[r2SCAN] crystalline W₃HfC₄ electrode on amorphous ZrO₂ (remark: a learned potential made the glass): work function Φ of the detached electrode = 3.744 eV, ideal work of separation with unrelaxed surfaces = 2.113 J m-2
[r2SCAN] crystalline Au₃Ta electrode on amorphous HfO₂, with 2 O/nm² at the interface (remark: a learned potential made the glass): work function Φ of the detached electrode = 5.327 eV, ideal work of separation with unrelaxed surfaces = 2.533 J m-2
[r2SCAN] crystalline Ti₃MoC₄ electrode on amorphous HfO₂ (remark: a learned potential made the glass): work function Φ of the detached electrode = 3.813 eV, ideal work of separation with unrelaxed surfaces = 1.437 J m-2
[r2SCAN] largely disordered LaW on amorphous HfO2 with 4.5 O/nm² between them (remark: a learned potential made the glass): work function Φ of the detached electrode = 2.845 eV
[r2SCAN] crystalline Ag electrode on amorphous HfO₂ (remark: a learned potential made the glass): work function Φ of the detached electrode = 4.497 eV, ideal work of separation with unrelaxed surfaces = 0.450 J m-2
[r2SCAN] AuZn electrode on amorphous ZrO₂ (remark: a learned potential made the glass): work function Φ of the detached electrode = 4.289 eV, ideal work of separation with unrelaxed surfaces = 1.070 J m-2
[r2SCAN] crystalline TaTi on amorphous Al2O3 (remark: a learned potential made the glass): work function Φ of the detached electrode = 4.364 eV, ideal work of separation with unrelaxed surfaces = 4.236 J m-2
[r2SCAN] crystalline Hf₃Ta electrode on amorphous HfSiO₄, with 7 O/nm² at the interface (remark: a learned potential made the glass): work function Φ of the detached electrode = 3.850 eV, ideal work of separation with unrelaxed surfaces = 1.624 J m-2
[r2SCAN] Pd₃Cu electrode on amorphous ZrO₂ (remark: a learned potential made the glass): work function Φ of the detached electrode = 4.788 eV, ideal work of separation with unrelaxed surfaces = 1.335 J m-2
[r2SCAN] Lu₃Ba electrode on amorphous HfSiO₄ (remark: a learned potential made the glass): work function Φ of the detached electrode = 2.291 eV, ideal work of separation with unrelaxed surfaces = 2.863 J m-2
[r2SCAN] AlNb electrode on amorphous HfO₂ (remark: a learned potential made the glass): work function Φ of the detached electrode = 4.106 eV, ideal work of separation with unrelaxed surfaces = 2.170 J m-2
[r2SCAN] Ru₃Mo electrode on amorphous ZrO₂ (remark: a learned potential made the glass): work function Φ of the detached electrode = 4.357 eV, ideal work of separation with unrelaxed surfaces = 2.471 J m-2
[r2SCAN] largely disordered NiPb electrode on amorphous HfO₂, with 7 O/nm² at the interface (remark: a learned potential made the glass): work function Φ of the detached electrode = 4.239 eV
[r2SCAN] crystalline Nb₃VN₄ electrode on amorphous HfO₂ (remark: a learned potential made the glass): work function Φ of the detached electrode = 3.022 eV, ideal work of separation with unrelaxed surfaces = 1.863 J m-2
[r2SCAN] crystalline AgHf electrode on amorphous Al₂O₃, with 2 O/nm² at the interface (remark: a learned potential made the glass): work function Φ of the detached electrode = 3.985 eV, ideal work of separation with unrelaxed surfaces = 2.489 J m-2
[r2SCAN] largely disordered CrHf on amorphous Al2O3 with 4.5 O/nm² between them (remark: a learned potential made the glass): work function Φ of the detached electrode = 3.965 eV
[r2SCAN] crystalline Ir₃Tc electrode on amorphous ZrO₂, with 7 O/nm² at the interface (remark: a learned potential made the glass): work function Φ of the detached electrode = 6.360 eV, ideal work of separation with unrelaxed surfaces = 2.015 J m-2
[r2SCAN] crystalline AlTi electrode on amorphous ZrO₂, with 2 O/nm² at the interface (remark: a learned potential made the glass): work function Φ of the detached electrode = 4.099 eV, ideal work of separation with unrelaxed surfaces = 3.187 J m-2
[r2SCAN] largely disordered Pb on amorphous ZrO2 with 2 O/nm² between them (remark: a learned potential made the glass): work function Φ of the detached electrode = 4.559 eV, ideal work of separation with unrelaxed surfaces = 1.965 J m-2
[r2SCAN] crystalline Ni₃Rh electrode on amorphous ZrO₂, with 4.5 O/nm² at the interface (remark: a learned potential made the glass): work function Φ of the detached electrode = 5.869 eV, ideal work of separation with unrelaxed surfaces = 2.058 J m-2
[r2SCAN] crystalline MoOs electrode on amorphous HfO₂ (remark: a learned potential made the glass): work function Φ of the detached electrode = 4.640 eV, ideal work of separation with unrelaxed surfaces = 2.647 J m-2
[r2SCAN] crystalline W₃Al electrode on amorphous Al₂O₃, with 2 O/nm² at the interface (remark: a learned potential made the glass): work function Φ of the detached electrode = 4.898 eV, ideal work of separation with unrelaxed surfaces = 1.966 J m-2
[r2SCAN] crystalline NbC electrode on amorphous HfO₂ (remark: a learned potential made the glass): work function Φ of the detached electrode = 3.651 eV, ideal work of separation with unrelaxed surfaces = 1.496 J m-2
[r2SCAN] crystalline Os3Pd on amorphous Al2O3 with 2 O/nm² between them (remark: a learned potential made the glass): work function Φ of the detached electrode = 5.649 eV, ideal work of separation with unrelaxed surfaces = 1.639 J m-2